Computed values

crystal	space group	case	method	remark	result
amorphous In-Ga oxide (In:Ga = 1:2)	-	Ga atom (bonded to 4 O; 3.92 Å from the defect) at an O vacancy (charge +2; the missing O was bonded to 1 In and 2 Ga; nearest metals Ga at 2.0 Å, Ga at 2.1 Å, In at 2.2 Å, Ga at 3.3 Å and Ga at 3.5 Å)	r²SCAN	not checked against measurements; a learned potential made the glass; without the cell's charged background, about 0.2 eV higher per unit of positive charge; with the core hole its sign may differ	initial-state Ga 1s binding-energy shift (relative to its element's mean in the defect-free film) 0.23 eV; initial-state Ga 1s binding-energy shift (relative to the same atom without the defect) 0.16 eV
RuCp2 adsorbed on bare Ru(0001)	-	coverage 0.99 per nm², intact	r2SCAN+rVV10	this method missed its lab check; partly dissociated, with a bond stretched by over 18%	adsorption energy (negative if bound) -2.86 eV
reaction Rh(hfac)(CO)2* → Rh(hfac)(CO)* + CO* on Rh(111) precovered with 5.7 CO per nm²	-	1.57 nm² cell, hfac: hexafluoroacetylacetonate	RPBE//rev-vdW-DF2	the reactant is unbound in this method, so this means little; the top lies below the separated reactants or products	activation barrier from the adsorbed reactant -0.04 eV
gaseous TeH(NMe2)	-	name: (dimethylamido)hydridotellurium	B2GP-PLYP-D3(BJ)//ωB97X-D3(BJ)	not checked against measurements; the ion is at best metastable	adiabatic ionization energy 7.45 eV
F-covered bixbyite In₂O₃(111) with 3.4 F atoms per nm²	-	ligand transfer F* + Zn(CH3)2 → CH3* + ZnF(CH3), which hands CH3 to a top In atom (originally bonded to 3 O and 3 F), surface unit cell of 1.78 nm²	r2SCAN+rVV10	-	zero-point correction to the transition-state energy (relative to the separated reactants) 0.04 eV; zero-point correction to the reaction energy (from the separated reactants to the separated products) 0.01 eV
hydroxylated α-Al₂O₃(1-102) substrate with 4.1 × 10¹⁴ terminal and 4.1 × 10¹⁴ bridging OH groups per cm²	-	Cl atom (in Cl3Si; bonded to Si; one of 3 alike) of reacted SiCl4 (split into Cl3Si (on O) and Cl (on Al)), adsorbed at an areal density of 0.82/nm²	r2SCAN ΔSCF on r2SCAN+rVV10 geometries	not checked against measurements; other products may be lower	core-level Cl 2p3/2 binding-energy shift (relative to Cl bonded to Si in gaseous SiCl4) -0.68 eV; initial-state part of the Cl 2p3/2 shift (relative to Cl bonded to Si in gaseous SiCl4) 0.20 eV; final-state (screening) part of the Cl 2p3/2 shift (relative to Cl bonded to Si in gaseous SiCl4) -0.88 eV
H interstitial near the interface between Al₂O₃ and As-terminated GaAs(001)	-	8.8 Å into the GaAs from interface 1, the upper As-terminated (001) face of GaAs against Al2O3, bonded to 1 As + 1 Ga at charge +1, bonded to 1 Ga at charge -1, Fermi level at the VBM of GaAs, against H2 molecules	HSE	one site in one model; not checked against measurements	formation energy (charge +1) 0.78 eV; formation energy (charge 0) 2.02 eV; formation energy (charge -1) 2.36 eV
amorphous GeO2	-	reaction Ge-O + HBr → Ge-Br + H-O of one molecule with one Ge-O bond, at one 1.74 Å bond picked for a low transition state, with the attacked Ge bonded to 4 O, and the leaving O to 2 Ge at an angle of 131° to the bond, with the molecule beside it, before it reacts	r2SCAN+rVV10	a learned potential made the glass	Bader charge of the attacked Ge 2.49 e; Bader charge of the leaving O -1.26 e; Bader charge of the molecule's Br -0.15 e; Bader charge of the transferred H 0.20 e
fluorinated rutile SnO2(110), with 4.7 terminal F and 4.7 bridging F per nm²	-	etch step *SnF2 + HCl(g) → *SnF2-Cl + H (on 1 O) (HCl splitting its H-Cl bond), at a site with one Sn that starts bonded to O at 2.02, O at 2.02, O at 2.03, O at 2.03, F at 2.08 and F at 2.08 Å, 1.29 nm² cell	r2SCAN+rVV10	not checked against measurements; sensitive to the slab's thickness	transition-state energy (relative to the separated reactants) 0.98 eV; reverse barrier 0.04 eV
Pd substituting for W in amorphous W₅₀Si₂₀N₃₀	-	mean value over the sites sampled	RPBE on r2SCAN geometries	not checked against measurements; a learned potential made the glass; only 2 sites gave a value; sites were chosen for an easy hop of the host's atom	barrier to hop into a neighbouring W vacancy 0.67 eV
HF-mediated Ge–O cleavage of Ge(OH)₃-OSiH₃ in water (cluster model for the oxide of SiGe)	-	1 extra explicit H2O, 1 M etchant, associative mechanism	PBE0-D3(BJ)/SMD//B3LYP-D4	this method missed its lab check	Gibbs energy barrier at 25 °C (largest rise from the reactants or any minimum reached first) 48.4 kJ/mol; log10 of the Eyring rate per bond in s⁻¹ (25 °C, 1 mol/L of etchant) 4.3
vanadium nitride	P-6m2, no. 187	platinum diffusing by the vacancy mechanism, replacing nitrogen, with a nitrogen-site vacancy as its partner	r²SCAN	not checked against measurements; an upper bound; activation energies built on it missed their lab check	migration barrier (in all three dimensions) 3.87 eV; top of the highest hop in which the guest moves (above the lowest guest-vacancy pair) 1.34 eV
β-Si3N4(0001) with 6.0 F and 6.0 NH per nm²	-	C atom (in C4H10Al; bonded to 3 H and C; one of 2 alike) of reacted AlEt3 (split into C4H10AlF (with F from the slab, on F) and C2H5 (on Si)), coverage 0.67 per nm²	r2SCAN ΔSCF on r2SCAN+rVV10 geometries	its lab check passed, but had no case like this; other products may be lower	core-level C 1s binding energy (from the vacuum level of the adsorbate-free surface, calibrated to one measured line) 289.81 eV
gaseous SbH(tBu)2	-	name: bis(tert-butyl)hydridoantimony	r2SCAN-D4//ωB97X-D3(BJ)	not checked against measurements; the ion is at best metastable	adiabatic electron affinity -0.18 eV; anion vertical detachment energy 0.64 eV
monoclinic zirconia	-	molybdenum-for-zirconium substitution, charge +1, spin 1/2, about C1 symmetry, nucleus: O with 1 Mo at 2.09 Å and 3 Zr at 2.19 to 2.34 Å, 2.09 Å from the atom with the most spin	HSE	-	principal ¹⁷O hyperfine value (smallest in size) 4.48 MHz; principal ¹⁷O hyperfine value (middle in size) 7.00 MHz; principal ¹⁷O hyperfine value (largest in size) -11.1 MHz; core-polarization part of the isotropic ¹⁷O hyperfine coupling 2.27 MHz
Mo at the coincidence interface of Ru(0001) with N-terminated wurtzite AlN(000-1)	-	one solute atom per 0.76 nm², matched at 4:3 surface cells, rotated by 30°, AlN strained by 0.5% and 0.5%	GGA-PBEsol	not checked against measurements; an idealized interface, with no sites tried inside the AlN	segregation energy from a substitutional site in bulk Ru (negative if bound) (most stable site) -0.75 eV
single interstitial Ru atom in a-Sc₂O₃	-	charge state +3, EF at midgap, averaged over the lowest-energy site of each cell	HSE06 on r2SCAN geometries	not checked against measurements; a learned potential made the glass	solution energy (against a free Ru atom) -3.08 eV
SiF₃-CH₂SiH₃ Si-C bond oxidation by peracetic acid (PAA) in water, cluster model of SiC or SiCO	-	3 additional explicit water molecules, 1 M etchant, stepwise oxidation, alternative to the lowest pathway found	ωB97M-V/SMD//B3LYP-D4	this method missed its lab check; probably too high, as this functional overestimates saddles with a long O-O bond	Gibbs energy barrier at 25 °C (largest rise from the reactants or any minimum reached first) 131.0 kJ/mol
hydrolytic cleavage of the silicon–germanium bond of the SiGe model compound Si(GeH₃)₂(OH)-GeH₃ facilitated by aqueous NH₃	-	3 more waters included explicitly, 1 mol dm⁻³ etchant, proceeds directly with no adduct	r2SCAN-D4/SMD//B3LYP-D4	this method missed its lab check; the change with temperature is unreliable; ωB97M-V's barriers for Ge and SiGe are far above those from measured etch rates	log10 of the Eyring rate per bond in s⁻¹ (80 °C, 1 mol/L of etchant) 4.7
Si substituting for Ru at the Σ7 (321)[-111] symmetric tilt grain boundary in CsCl-type RuAl	-	1.0 solute atoms per nm²	RPBE	not checked against measurements	segregation energy from the same sort of site in bulk RuAl (negative if bound) (most stable site) -0.98 eV
one H2 molecule on free-standing monolayer 1H-MoS2 with a vacancy of one Mo and all its six S neighbours	-	at the transition state for passing through	HSE06-D3(BJ) on r2SCAN+rVV10 geometries	the gas bonds to the opening on its way, and may stay there; the molecule splits and forms again on the way; the molecule can also react with the sheet	net spin moment 6 μB; theoretical gap between the filled and empty levels at Γ (in a periodic sheet of 74 atoms) 0.71 eV
Si₃N₄ on polar-face Al₀.₂₅Ga₀.₇₅N	-	Ga atom (bonded to 3 N at 1.96 to 1.98 Å; 1.9 Å from the defect's centre; 5.8 Å into the Al0.25Ga0.75N from the interface at the metal face (0001) of Al0.25Ga0.75N) at an N vacancy (charge +1; 5.8 Å into the Al0.25Ga0.75N from the interface at the N face (000-1) of Al0.25Ga0.75N) in a stack	HSE	one small model of the interface	intrinsic-atomic-orbital (IAO) charge of Ga (ground state) 0.60 e
transition state in the aqueous cleavage of the Sn-O bond of SnF3-OSi(OH)3 (a cluster model of a silicate of Sn) by water	-	3 further explicit waters, in pure water, hydrolysis; at this point: Sn-O breaks	ωB97M-V/SMD//B3LYP-D4	-	Sn-O Wiberg bond order (bond to the leaving group) 0.16; intrinsic atomic orbital charge on the central Sn 2.07 e; intrinsic atomic orbital charge on the leaving O -0.89 e
reaction intermediate for W–O bond cleavage by F⁻ in WO₂(OH)-OWO₂OH (WO₃ cluster model) in aqueous solution	-	1 further explicit water, etchant at 1 mol/L, a path on which the metal first binds the new group; at this point: with the bond whole and a new group other than water on the metal	ωB97M-V/SMD//B3LYP-D4	-	W-O Wiberg bond order (bond to the leaving group) 0.76; intrinsic atomic orbital charge on the central W 2.09 e; intrinsic atomic orbital charge on the leaving O -0.84 e; W-F Wiberg bond order (new bond) 0.59